Cu<sub>4</sub>SiGeTe<sub>6</sub> [Cm] | r2SCAN | density of states within about 0.4 eV of the Fermi level: 0.199 states/eV per atom | highest zone-centre vibration of the computed cell: 343.5 cm⁻¹ | energy of mixing from Cu2GeTe3 and Cu2SiTe3 in the Imm2 structure: -0.932 meV/atom
In<sub>4</sub>NPAs<sub>2</sub> [P-42m] | r2SCAN | density of states within about 0.2 eV of the Fermi level: 0.075 states/eV per atom
CuHg<sub>2</sub>GaTeSe<sub>2</sub>S [P1] | PBEsol | energy of formation: -0.29 eV/atom
Ra3SrTe4 [Cmmm] | PBEsol (remark: doubtful) | mean electron mass: 0.38 m_e